First-principles data

DFT-r2SCAN gives monoclinic NdTm3S6 (P21/m, monoclinic) a bulk modulus K of 81 GPa. DFT-r2SCAN predicts that monoclinic LiCa3Si2N5 (C2/c, monoclinic) has a phonon mean free path at 50% cumulative lattice thermal conductivity at room temperature (BTE, r2SCAN) of 1.2 nm and a 4ph scattering rate Γ_4ph normalised by the total rate for heat-carrying modes at room temperature (BTE with r2SCAN force constants) of 26.7 %. In experiments on MgIn2Te4 (β-Cu2HgI4 type, I-42m), the density is 5.39 g/cm³. DFT-r2SCAN gives tetragonal MgIn2Te4 (I-4, tetragonal) a crystallographic density Dx of 5.01 g/cm³, a decomposition energy ΔEd (compound minus competing phases) of -11 meV per atom and an atomization energy per atom of 2.87 eV/atom. DFT-r2SCAN predicts that orthorhombic PuRuB4(221) (Cmmm, orthorhombic) has a work function of 3.93 eV. r2SCAN+rVV10 gives Li2HgGeO4 (I-42m) a maximum directional lattice thermal conductivity at room temperature from the Boltzmann transport equation with r2SCAN of 4.60 W/(m·K). DFT-HSE06 predicts that monoclinic Na2ZnGeO4 (Pc, monoclinic) has a κL along the highest-κL direction (BTE, HSE06, 300 K) of 8.13 W/(m·K) and a κL enhancement of the isotopically pure crystal over natural abundance at room temperature in HSE06 of 0.8 %. DFT-r2SCAN gives monoclinic LaMg11Rh (C2/m, monoclinic) a net spin moment of 0.00 μB/atom. DFT-r2SCAN predicts that trigonal Cd4O3(OH)2 (P-3m1, trigonal) has a high-frequency dielectric constant ε∞ (r2SCAN) of 4.71. DFT-r2SCAN gives TiNbRe2 (Fm-3m) a crystallographic density Dx of 13.65 g/cm³, a decomposition energy ΔEd (compound minus competing phases) of -13 meV per atom, an atomization energy per atom of 6.99 eV/atom and a density of states at the Fermi level of 0.49 per eV per atom. r2SCAN+rVV10 predicts that monoclinic LaGeSe3 (P21/c, monoclinic) has a bulk modulus K of 46 GPa. DFT-HSE06 gives monoclinic CaSbO2Cl (P21/m, monoclinic) a calculated band gap Eg of 4.35 eV. DFT-r2SCAN gives Sc4ZnIn3 (Im-3m) a crystallographic density Dx of 5.72 g/cm³, a decomposition energy ΔEd (compound minus competing phases) of 41 meV per atom, an atomization energy per atom of 3.58 eV/atom and a density of states at the Fermi level of 0.60 per eV per atom. DFT-r2SCAN predicts that orthorhombic Hf4SiC2 (Cmcm, orthorhombic) has a ρ(300 K) of 34.2 μΩ cm. DFT-HSE06 predicts that defect chalcopyrite Hg2SnSe4 (I-4, tetragonal) (temperature: 300) has a κL,c (300 K, BTE, HSE06) of 1.15 W/(m·K). DFT-r2SCAN predicts that SrSiN2 (P21/c) has a crystallographic density Dx of 4.33 g/cm³, a decomposition energy ΔEd (compound minus competing phases) of -90 meV per atom and an atomization energy per atom of 5.40 eV/atom. DFT-HSE06 gives orthorhombic K2AuBi (Cmcm, orthorhombic) a calculated minimum direct band gap of 1.58 eV. r2SCAN+D4 predicts that trigonal AuGeTe (P-3m1, trigonal) has a calculated band gap Eg of 0.00 eV. r2SCAN's bands fitted to HSE06's (with spin-orbit coupling) predicts that chalcopyrite ZnGeAs2 (I-42d, tetragonal) (temperature: 600, bands: hse06, carriers: electrons, doping: 19) has a band gap used in the calculation (HSE06 with spin-orbit coupling) of 0.91 eV. r2SCAN+rVV10 predicts that trigonal Ga2Sb2Te5(0001) (P-3m1, trigonal) has a surface energy σ of 0.18 J/m^2. DFT-HSE06 predicts that GaAlSnTe (Cc) has a calculated minimum direct band gap of 1.33 eV. DFT-PBEsol predicts that tetragonal HfTi4Bi4(310) (I4/m, tetragonal) has a surface energy σ of 0.69 J/m^2. DFT-r2SCAN predicts that monoclinic FeCo2Ni8 (C2/m, monoclinic) has a net spin moment of 1.13 μB/atom. DFT-r2SCAN predicts that GaP has a maximum directional lattice thermal conductivity at room temperature from the Boltzmann transport equation with r2SCAN of 101.94 W/(m·K). DFT-HSE06 predicts that scheelite-type LiScF4 has a calculated band gap Eg of 8.85 eV. r2SCANh gives orthorhombic Tl3NbO4 (Imm2, orthorhombic) a heat of formation of -1.71 eV/atom. DFT-r2SCAN predicts that rhombohedral PaV3O6(0001) (R3, rhombohedral) (remark: may be polar) has a surface energy σ of 1.45 J/m^2. DFT-r2SCAN gives Li2RhGa (F-43m) a bulk modulus K of 90 GPa. DFT-HSE06 predicts that cubic Sr3CdO4 (Pm-3m, cubic) has a calculated minimum direct band gap of 2.17 eV. r2SCAN+rVV10 predicts that triclinic Cu13Si2(113) (P-1, triclinic) has a surface energy σ of 1.65 J/m^2. DFT-r2SCAN predicts that the (130) surface of Sr4LaO(BO3)3 (Cm) has a surface energy σ of 0.89 J/m^2. r2SCAN+U predicts that triclinic Cu11Nb6O26 (P-1, triclinic) has a volume of 11.9 Å³/atom. DFT-r2SCAN predicts that the (311) surface of Ti6Co7Al16 (Fm-3m) has a surface energy σ of 2.16 J/m^2.